First-principles data

compound & symmetry & case & functional & remark & result & experiment \\
\hline
Mn2RhPt & Pmmm & (102) surface & r2SCAN & - & γ$_{surf}$ 2.12 J/m2 & - \\
Ga$_{5}$Hf$_{6}$N$_{10}$ & P3m1, #156 & - & r2SCAN & - & ρ 10.23 g cm⁻³; E$_{coh}$ per atom 6.06 eV/atom; electronic DOS g(E$_{F}$) 0.164 per eV per atom & - \\
Pb$_{2}$Sb & P$\bar{3}$m1, #164 & no spin & r²SCAN+rVV10 & - & shear modulus μ 13.5 GPa; E-modulus 36.5 GPa & - \\
Ag3GaSiO5 & P-1 & - & r2SCAN & - & ρ 6.23 g cm⁻³; formation energy ΔE$_{cp}$ relative to the most competing phases 42 meV per atom; E$_{coh}$ per atom 4.51 eV/atom & - \\
K2PrCl5 & Pnma, No. 62 & - & HSE06 & 4f levels left out & calculated electronic band gap 6.07 eV & - \\
YHfRuO$_{6}$ & P$\bar{3}$1c, #163 & - & PBEsol & - & ρ 6.75 g cm⁻³; formation energy ΔE$_{cp}$ relative to the most competing phases 84 meV per atom & - \\
Ga$_{2}$SiTe$_{5}$ & P$\bar{3}$m1, #164 & - & r²SCAN+rVV10 & - & formation energy from the elements -0.07 eV/atom & - \\
Ti$_{2}$CO$_{2}$ & Cmmm, #65 & - & r²SCAN+rVV10 & - & V/N 10.1 Å³ per atom & - \\
Nb$_{8}$Si & C2/m, #12 & - & r2SCAN & - & formation energy from the elements -0.21 eV/atom & - \\
TiW & Fd$\bar{3}$m, #227 & - & derived from VASP (BEEF-vdW) and from the RPA on formation and cohesion (on r²SCAN's orbitals) & - & RPA–DFT formation energy discrepancy 0.04 eV/atom & - \\
Ti2O3(NO3)2 & C2/m & - & r²SCAN+U+rVV10 & - & formation energy from the elements -1.64 eV/atom & - \\
Y8C3N & R-3m & - & r²SCAN+rVV10 & - & magnetic moment per atom 0.11 μB per atom & - \\
InGe & P-1 & - & r2SCAN & - & ρ 6.11 g cm⁻³; E$_{coh}$ per atom 3.12 eV/atom; electronic DOS g(E$_{F}$) 0.28 per eV per atom & - \\
magnesium germanium arsenide & I$\bar{4}$2d, #122 & light: sun, lifetime: 1, gap: HSE06, bands: semilocal & a photovoltaic cell's simulation (drift-diffusion, with HSE06's gap and AMSET on r²SCAN's bands) & - & η$_{cell}$ under solar irradiation 18.4 %; open-circuit voltage under solar illumination 0.87 V; I$_{sc}$ per watt of incident sunlight 265 mA/W; solar cell fill factor in sunlight 80 % & - \\
RuVO$_{4}$ & I4$_{1}$md, #109 & - & r²SCAN+U & - & V/N 10.2 Å³ per atom & - \\
RbCl & Pm-3m & - & r²SCAN+rVV10 & - & formation energy from the elements -2.28 eV/atom & RbCl (rock-salt, Fm-3m): formation enthalpy -430.4 kJ/mol (298 K) \\